{"compound": "Si(100)-(2×1) with one OH and one H on each dimer, all OH on the same side of the dimer row", "system": "etch step (*Si)2(*SiH)Si(OH) + HF(g) → (*Si)(*SiH)SiF(OH) + *SiH (HF breaking the Si-Si back bond), 1.18 nm² cell", "method": "transition-state theory on HSE06-D3(BJ)//r2SCAN+rVV10", "remark": "r2SCAN+rVV10 missed its lab check on barriers", "log10 of the rate of passing over the activation barrier in s⁻¹ per available site, gas reactant at 1 Torr, 250 °C": -9.2, "log10 of the rate of passing over the activation barrier in s⁻¹ per available site, gas reactant at 1 Torr, 600 °C": -4.3, "log10 of the rate constant (s⁻¹) from the adsorbed state at 25 °C": -19.0, "log10 of the rate constant (s⁻¹) from the adsorbed state at 250 °C": -5.2, "log10 of the rate constant (s⁻¹) from the adsorbed state at 600 °C": 2.2}